compound  space group  case  theory  remark  result
hexagonal Ni2Ge (dinickel germanide)  P6_3/mmc  Ta on the Ge site, Ta doping level: 8.33%  DFT-PBEsol  -  density of states within about 0.4 eV of the Fermi energy 0.559 states/eV per atom
tetragonal FeIr3Rh12  P4/mmm  Ag on the Rh site (site 1 of 5), Ag doping level: 8.33%  optB86b-vdW  -  density of states within about 0.4 eV of the Fermi energy 1.262 states/eV per atom; spin polarisation of the electronic states near the Fermi level -2.02 %; total magnetization of the cell 3.76 μB; maximum atom-resolved spin moment 3.019 μB
CuZrP2  P4/nmm  Au substituting for Cu, 1 in 8  DFT-PBEsol  -  density of states within about 0.4 eV of the Fermi energy 0.294 states/eV per atom
rhombohedral Ru5Co  R32  neutral O in an interstitial position, 24-atom host supercell  DFT-HSE06  -  density of states within about 0.4 eV of the Fermi energy 0.666 states/eV per atom
trigonal Ag3Cu2Al3  P3m1  neutral Al-on-Cu antisite (next to 3 Al and 9 Cu), 32-atom host supercell  DFT-HSE06  -  density of states within about 0.4 eV of the Fermi energy 0.265 states/eV per atom
tetragonal Pt3Al  I4/mcm  Ga on the Al site, 1 in every 8 substituted  DFT-r2SCAN  -  density of states within about 0.4 eV of the Fermi energy 0.486 states/eV per atom
rhombohedral Zr3O  R-3c  -  DFT-r2SCAN  -  density of states within about 0.4 eV of the Fermi energy 0.524 states/eV per atom
tetragonal ordered Ba1.5Sr0.5CaTcO6  P-4  -  DFT-HSE06  doubtful: the run may have ended in a false, metastable or unconverged electronic or spin state  density of states within about 0.4 eV of the Fermi energy 0.418 states/eV per atom
trigonal Ta2WSe4Te2  P3m1  neutral B in an interstitial position, 36-atom host supercell  DFT (LDA)  doubtful: the cells may differ in a second way, such as a distortion that only some of them made, so their differences needn't come from the stated change  density of states within about 0.4 eV of the Fermi energy 0.486 states/eV per atom
monoclinic Ta5WC6  C2/m  -  DFT-PBEsol  doubtful  density of states within about 0.4 eV of the Fermi energy 0.355 states/eV per atom
CaHfIr  P4/nmm  Ta substituting for Hf, 1 in 8  HSE03  -  density of states within about 0.4 eV of the Fermi energy 0.783 states/eV per atom
orthorhombic Sr2Zn4Ga3Ge  C222  neutral Ga vacancy (4-fold site), 30-atom host supercell  mBEEF  -  density of states within about 0.4 eV of the Fermi energy 0.338 states/eV per atom